Computed values

When (Zn, Zr)-codoped w-AlN with Zn on 4.17% and Zr on 4.17% of cation sites (zero pressure, one Al$_{44}$Zn$_2$Zr$_2$N$_{48}$ SQS) is calculated with DFT-HSE06 (remark: this method missed its lab check), the theoretical bandgap energy (counting any defect levels) is 4.89 eV.